Li6OsN4 (space group P42/nmc) was studied in r2SCAN shifted to the HSE06 gap, where its ordinary index no at 589 nm (E ⊥ c) equals 1.75 and its refractive index nc at 589 nm equals 1.74.

Within r2SCAN, tetragonal AlCr4Mn5 (space group P4/mmm) is found to have a G of 59.3 GPa, a Young's modulus of elasticity of 144 GPa, a ν of 0.21, a D_calc of 5.96 g/cm3, a bulk modulus of 83.5 GPa and a universal anisotropy index A^U of 2.7.

Y3Pd12Sn (space group P4/mmm) was studied in r2SCAN, where its absorptive part ε2 of the interband dielectric function averaged from 800 to 2500 nm equals 23.

Within r2SCAN+rVV10, monoclinic Ca2Sr3Te6Y (space group C2/m) (remark: metallic, and in good metals electrons carry most of the heat) is found to have a B/G of 1.61, a longitudinal sound velocity of 3.99 km/s, a transverse elastic wave velocity vt of 2.33 km/s, a vm of 2.58 km/s, a TD of 238 K and a minimal lattice thermal conductivity (k_min) of 0.46 W/mK.

tetragonal Au4Ba2Ga3Zn (space group P-4m2) was studied in r2SCAN, where its unsigned quadrupole coupling constant (QCC) of Zn equals 14.2 MHz and its highest nuclear quadrupole resonance frequency of zinc equals 4.26 MHz.

Within r2SCAN shifted to the HSE06 gap, KCr3S5 (space group C2/m) is found to have an index of refraction at 10° to the a-axis for a wavelength of 589 nm of 3.00, an index of refraction at 589 nm almost perpendicular to the ab-plane of 3.09 and a n (E ∥ b, λ = 589 nm) of 3.25.

Within r2SCAN+rVV10, Tl3Np3GeS8 (space group R-3m) is found to have a CBM effective mass of 4.10 m₀.

Within r2SCAN, rhombohedral CaMg2Zn9 (space group R-3m) (remark: metallic, and in good metals electrons carry most of the heat) is found to have an electronic thermal conductivity from the Wiedemann–Franz law at 300 K of 49 W/mK, a B/G of 1.70, a longitudinal sound velocity of 4.84 km/s, a transverse elastic wave velocity vt of 2.78 km/s, a vm of 3.09 km/s, a TD of 361 K and a minimal lattice thermal conductivity (k_min) of 0.89 W/mK.

Within r2SCAN+U, rhombohedral Br6Cl2CoLi6 (space group R-3m) is found to have a valence-band hole effective mass within the ab plane of 1.8 m₀ and a hole mass parallel to the c-axis of 1.8 m₀.

Within r2SCAN, tetragonal Ga4In4Mg (space group I4/mmm) is found to have an indium 5s occupation number per atom of 1.2, an occupied In 5s band centre relative to EF of -4.86 eV, an indium 5p occupation number per atom of 1.9, an occupied In 5p band centre relative to EF of -3.91 eV, a gallium 4s occupation number per atom of 1.3 and an occupied Ga 4s band centre relative to EF of -5.08 eV.

triclinic C9H9N3O4 (space group P-1) was studied in r2SCAN+rVV10 shifted to the HSE06 gap, where its photon energy at which the direct absorption coefficient reaches 1 μm⁻¹ equals 5.13 eV, its calculated absorption onset relative to the band gap equals 0.12 eV, its photon energy at which the direct absorption coefficient reaches 10 μm⁻¹ equals 5.30 eV, its linear absorption coefficient (direct transitions, 589 nm) equals 0.00 per μm and its theoretical maximum power conversion efficiency of a 0.5 μm thick solar cell from direct absorption equals 0.0 %.

Within r2SCAN+rVV10, monoclinic EuGd2Te4 (space group P2/m) is found to have a magnetic moment at the Eu site of 6.83 Bohr magnetons.